Calculated properties

| Formula | Space group | System | Method | net spin moment [μB per atom] |
|---|---|---|---|---|
| Zr<sub>2</sub>VRu<sub>3</sub>Si<sub>3</sub> | Amm2, #38 | -1% equibiaxial strain in (001) | PBE | 0.13 |